Within DFT-PBEsol, layered hexagonal (held flat) Al0.75Sc0.25N with Mg on 4.17% of the cation sites and Hf on 4.17% of the cation sites (stress-free, one quasi-random Al32Sc12Hf2Mg2N48 cell) (remark: not checked against measurements) is found to have a lattice parameter a of 3.431 Å and a c-axis lattice parameter of 4.274 Å.
Na/In co-doped rocksalt ZnO with 16.7% Na and 16.7% In on the cation sites (zero stress, one Zn<sub>32</sub>Na<sub>8</sub>In<sub>8</sub>O<sub>48</sub> special quasirandom structure (SQS)) was studied in DFT (LDA) (remark: not checked against measurements), where its lattice parameter a equals 4.323 Å.
Within rev-vdW-DF2, GaS [P63/mmc] (β-GaS-type structure) is found to have a lattice parameter a of 3.611 Å and a c-axis lattice parameter of 15.587 Å.
NaCl-type CaO with 2 Mg substituted for Ca per 16 formula units (one quasi-random cell, stress-free, space group Fmmm, pseudocubic axes a ≤ b ≤ c) was studied in r2SCAN+rVV10 (remark: not checked against measurements), where its lattice parameter a equals 4.714 Å, its cell parameter along the b axis equals 4.715 Å, its c-axis lattice constant equals 4.715 Å, its volume per formula unit equals 26.21 Å³ and its maximum deviation of the cell angles from 90° equals 0.1 degrees.
Within DFT-r2SCAN, zinc-blende-type AlN alloyed with Ca and Ge at cation fractions of 4.17% and 4.17%, respectively (zero stress, one Al<sub>44</sub>Ca<sub>2</sub>Ge<sub>2</sub>N<sub>48</sub> special quasirandom structure (SQS)) (remark: not checked against measurements) is found to have a lattice parameter a of 4.408 Å.
Within r2SCAN+rVV10, zinc-blende-type ZnO alloyed with Na and Y at cation fractions of 8.33% and 8.33%, respectively (zero stress, one Zn<sub>40</sub>Na<sub>4</sub>Y<sub>4</sub>O<sub>48</sub> special quasirandom structure (SQS)) (remark: not checked against measurements) is found to have a lattice parameter a of 4.620 Å.
GaN, layered hexagonal, buckling suppressed by constraint, Fe dopant on 4.17% of cation sites (zero stress, one Ga<sub>46</sub>Fe<sub>2</sub>N<sub>48</sub> special quasirandom structure (SQS)) was studied in DFT (LDA) (remark: not checked against measurements), where its lattice parameter a equals 3.281 Å and its c-axis lattice parameter equals 4.667 Å.
layered hexagonal (held flat) AlN with Sb on 8.33% of the cation sites (stress-free, one quasi-random Al44Sb4N48 cell) was studied in DFT-PBEsol (remark: not checked against measurements), where its lattice parameter a equals 3.369 Å and its c-axis lattice parameter equals 4.224 Å.
Within DFT-PBEsol, zinc-blende-type Al<sub>0.67</sub>Sc<sub>0.33</sub>N alloyed with Zn and Si at cation fractions of 2.08% and 2.08%, respectively (zero stress, one Al<sub>30</sub>Sc<sub>16</sub>SiZnN<sub>48</sub> special quasirandom structure (SQS)) (remark: not checked against measurements) is found to have a lattice parameter a of 4.532 Å.
Ba-substituted Ruddlesden-Popper Sr<sub>5</sub>Ti<sub>4</sub>O<sub>13</sub> (4 Ba on Sr sites per 2 f.u.) (lowest arrangement found, stress-free, space group Fmm2, the ideal Ruddlesden-Popper cell's axes a ≤ b) was studied in r2SCAN+rVV10 (remark: not checked against measurements), where its lattice parameter a equals 3.943 Å, its cell parameter along the b axis equals 3.943 Å, its c-axis lattice constant equals 36.187 Å, its volume per formula unit equals 281.31 Å³ and its average cation–anion–cation bond angle between linked octahedra equals 176.8 degrees.
wurtzite Zn<sub>0.67</sub>Mg<sub>0.33</sub>O with silicon substituted on 2.08% of cation sites and a compensating cation-vacancy concentration of 2.08% of cation sites (zero stress, one Zn<sub>30</sub>Mg<sub>16</sub>SiO<sub>48</sub> special quasirandom structure (SQS)) was studied in r2SCAN+rVV10 (remark: not checked against measurements), where its lattice parameter a equals 3.237 Å and its c-axis lattice parameter equals 5.145 Å.
Within DFT-PBEsol, vacancy-compensated Na-substituted B1-ZnO (dopant cation fraction 4.17%, 2.08% of O sites empty) (zero stress, one Zn<sub>46</sub>Na<sub>2</sub>O<sub>47</sub> special quasirandom structure (SQS)) (remark: not checked against measurements) is found to have a lattice parameter a of 4.275 Å.
Within DFT-r2SCAN, layered hexagonal GaN alloyed with Mg and W (25% and 8.33% of the cation sublattice, respectively), flat layers imposed (zero stress, one Ga<sub>32</sub>Mg<sub>12</sub>W<sub>4</sub>N<sub>48</sub> special quasirandom structure (SQS)) (remark: not checked against measurements) is found to have a lattice parameter a of 3.405 Å and a c-axis lattice parameter of 4.584 Å.
layered hexagonal (held flat) AlN with Ga on 12.5% of the cation sites and Y on 12.5% of the cation sites (stress-free, one quasi-random Al36Ga6Y6N48 cell) was studied in DFT-r2SCAN (remark: not checked against measurements), where its lattice parameter a equals 3.390 Å and its c-axis lattice parameter equals 4.343 Å.
layered hexagonal GaN alloyed with Mg and Hf (16.7% and 16.7% of the cation sublattice, respectively), flat layers imposed (ε<sub>xx</sub> = ε<sub>yy</sub> = +2% referred to the wurtzite phase's (0001) plane, one SQS realization, Ga<sub>32</sub>Mg<sub>8</sub>Hf<sub>8</sub>N<sub>48</sub>) was studied in DFT (LDA) (remark: not checked against measurements), where its lattice parameter a equals 3.317 Å and its c-axis lattice parameter equals 4.685 Å.
ZnO, layered hexagonal, buckling suppressed by constraint, Ti dopant on 4.17% and compensating V<sub>cation</sub> on 4.17% of cation sites (zero stress, one Zn<sub>44</sub>Ti<sub>2</sub>O<sub>48</sub> special quasirandom structure (SQS)) was studied in DFT (LDA) (remark: not checked against measurements), where its lattice parameter a equals 3.370 Å and its c-axis lattice parameter equals 4.417 Å.
Within DFT-HSE06, polar orthorhombic (Pca21) ZrO2 with Y on 3.12% of the cation sites, Gd on 3.12% of the cation sites and compensating vacancies on 1.56% of the O sites (stress-free, one quasi-random Zr30YGdO63 cell) (remark: not checked against measurements) is found to have a lattice parameter a of 5.282 Å, a unit-cell edge b of 5.074 Å and a c-axis lattice parameter of 5.113 Å.
layered hexagonal AlN alloyed with Ca and Ti (8.33% and 8.33% of the cation sublattice, respectively), flat layers imposed (ε<sub>xx</sub> = ε<sub>yy</sub> = 0% referred to the wurtzite phase's (0001) plane, one SQS realization, Al<sub>40</sub>Ca<sub>4</sub>Ti<sub>4</sub>N<sub>48</sub>) was studied in DFT (LDA) (remark: not checked against measurements), where its lattice parameter a equals 3.162 Å and its c-axis lattice parameter equals 4.410 Å.
Within r2SCAN+rVV10, zinc-blende-type GaN alloyed with Zn and Sn at cation fractions of 25% and 25%, respectively (zero stress, one Ga<sub>24</sub>Zn<sub>12</sub>Sn<sub>12</sub>N<sub>48</sub> special quasirandom structure (SQS)) (remark: not checked against measurements) is found to have a lattice parameter a of 4.623 Å.
Within r2SCAN+rVV10, layered hexagonal (held flat) AlN with Si on 6.25% of the cation sites and compensating vacancies on 2.08% of the cation sites (clamped to the wurtzite phase's (0001) plane at +3% biaxial strain, one quasi-random Al44Si3N48 cell) (remark: not checked against measurements) is found to have a lattice parameter a of 3.188 Å and a c-axis lattice parameter of 4.255 Å.
Within r2SCAN+rVV10, perovskite BaTiO<sub>3</sub> with 1 In and 1 Ta both substituting for Ti per 8 formula units (stress-free monoclinic Cm phase, most stable ordering found, pseudocubic frame with a ≤ b ≤ c) (remark: not checked against measurements) is found to have a lattice parameter a of 4.024 Å, a cell parameter along the b axis of 4.024 Å, a c-axis lattice constant of 4.090 Å, a volume per formula unit of 66.24 Å³, an average cation–anion–cation bond angle between linked octahedra of 173.3 degrees and a maximum deviation of the cell angles from 90° of 0.2 degrees.
Within r2SCAN+rVV10, zinc blende GaN with Cr on 4.17% of the cation sites (stress-free, one quasi-random Ga46Cr2N48 cell) (remark: not checked against measurements) is found to have a lattice parameter a of 4.493 Å.
Within DFT (LDA), polar orthorhombic (Pca21) ZrO2 with Se on 3.12% of the anion sites (stress-free, Zr32O62Se2 cell) (remark: not checked against measurements) is found to have a lattice parameter a of 5.253 Å, a unit-cell edge b of 5.060 Å and a c-axis lattice parameter of 5.049 Å.
polar o-HfO<sub>2</sub> co-doped on the cation sublattice with Al (3.12%) and P (3.12%) (zero stress, one Hf<sub>30</sub>AlPO<sub>64</sub> special quasirandom structure (SQS)) was studied in DFT (LDA) (remark: not checked against measurements; a more distorted form of the stress-free polar phase is lower), where its lattice parameter a equals 5.188 Å, its unit-cell edge b equals 4.968 Å and its c-axis lattice parameter equals 4.995 Å.